DFT results

compound & space group & case & theory & remark & result \\
\hline
gas-phase reaction Ti(CH3)Cl3 → Ti(CH3)Cl2 + Cl & - & - & ωB97M(2)//PBE0-D3(BJ) & not checked against measurements & enthalpy change for the reaction at 298 K 413.4 kJ mol⁻¹ \\
neutral Ga–As bond hydrolysis in Ga(OH)2(H2O)–AsH2 (GaAs cluster model) in water & - & no further explicit waters, etchant at 1 mol/L, hydrolysis & ωB97M-V/SMD//B3LYP-D4 & this method missed its lab check; includes the metal's uptake of water; the metal may hold too few waters & ΔE_el(separated reactants → reactant complex) -31.1 kJ mol⁻¹; electronic energy of the first transition state relative to the separated reactants (2 H transfers) 72.5 kJ/mol; electronic energy of the intermediate relative to the separated reactants (with the bond whole and no new group other than water on the metal) 5.8 kJ/mol; E_el(product complex) − E_el(separated reactants) -5.1 kJ mol⁻¹ \\
the gas-phase dissociation AsCl2Br⁻ → AsClBr⁻ + Cl & - & - & ωB97M-V//ωB97X-D3(BJ) & not checked against measurements; a ground state's spin is unsure & ΔE of dissociation at 0 K 3.16 eV \\
V_O defect in the interface region of a-Al2O3 on a-InGaZnO4 & - & 0.7 Å into the amorphous InGaZnO4 from interface 2, total charge +2, reaction: H in the O vacancy + H on a nearby anion → the vacancy + H2 & r²SCAN & one path at one site in one model; may include a change elsewhere in the stack; not checked against measurements & activation energy of the forward reaction 1.04 eV; reverse activation energy 0.22 eV; reaction energy 0.82 eV \\
antipolar orthorhombic (Pbca) Hf0.5Zr0.5O2 with Al on 6.25% of the cation sites, compensating vacancies on 1.56% of the O sites and uncompensated vacancies on 3.12% of the O sites & - & stress-free, one quasi-random Hf15Zr15Al2O61 cell & r2SCAN+rVV10 & - & effective coordination number of aluminum 4.9; mean Al bond length 1.903 Å; effective coordination number of hafnium 6.7; mean Hf bond length 2.126 Å; effective coordination number of zirconium 6.2; mean Zr bond length 2.139 Å \\
H2S precursor or reactant on an unpassivated monoclinic HfO2(-111) surface & - & coverage 0.76 per nm², intact & RPA+rSE@PBEsol//r2SCAN+rVV10 & not checked against measurements; at best metastable, as a reacted form is lower in r2SCAN+rVV10 & ΔE_ads (negative means binding) -0.89 eV \\
OH-containing amorphous SiO2 (OH/Si molar ratio 1/6, cell composition Si36O75H6) & - & one CO molecule, at one cell's bottleneck, in a ring of 12 Si and 12 O atoms, centred 0.5 Å from the nearest atom of the undisturbed glass, closest contact C to H 2.50 Å & r2SCAN on r2SCAN+rVV10 geometries & not checked against measurements; the glass is a bond-switching model; the top is approximate, as no saddle converged & activation energy for permeation, from the gas phase to the top of the easiest path through the glass 0.86 eV; migration energy E_m (deepest site to the peak of the lowest-barrier path across the glass) 0.95 eV \\
hydroxylated α-cristobalite SiO2(101) (single silanols, 4.9 OH/nm²) & - & band of the bend of OH bonded to Hf (mixed with the torsion of OH bonded to Si; Hf-O stretch of OH bonded to Hf; one mode per cell) at the reacting site after the step Hf-O-H* + ZrCl4 → Hf-O-ZrCl3* + HCl (earlier: HfCl4 binds at O-H and loses Cl as HCl, then H2O replaces the grafted group's Cl with OH, releasing HCl (three times)), 1.6 nm² cell & rev-vdW-DF2 & not checked against measurements; the product may have lower forms & infrared intensity per cell for polarization perpendicular to the surface 6.1 km/mol \\
α-aluminum oxide & #167 & substitutional Cu on the Al site, charge 0, spin 1, about C3 symmetry, nucleus: O with 3 Al at 1.84 to 1.95 Å and 1 Cu at 1.93 Å, 1.93 Å from the atom with the most spin, mean of 3 alike & r2SCAN on HSE06 geometries & in a test radical the isotropic part was over 25% off the all-electron value & isotropic hyperfine interaction with the oxygen-17 nucleus -28.9 MHz; ¹⁷O dipolar hyperfine coupling T (A∥ = a_iso + 2T) -13.3 MHz \\
Zn migration in bulk fcc Al & - & - & GGA-PBEsol & the same calculation in r2SCAN missed its lab check & activation energy of diffusion, E_a, with any defect formation energy included 1.29 eV \\
amorphous Ta2N with one Ta atom replaced by P & - & mean over sites & RPBE on r2SCAN geometries & not checked against measurements; a learned potential made the glass; some hops differ from the host atom's; only 1 site gave a value; sites were chosen for an easy hop of the host's atom & binding energy with an adjacent tantalum vacancy, positive when binding is favorable 0.68 eV; difference in vacancy-mediated diffusion activation energy from Ta self-diffusion, taken as barrier difference less vacancy binding energy -0.99 eV \\
CO adsorbed on Si(100)-(2×1), with one Cl on each dimer atom & - & coverage 0.85 per nm², intact & ωB97M-V//r2SCAN+rVV10 & not checked against measurements & ΔE_ads (negative means binding) -0.11 eV \\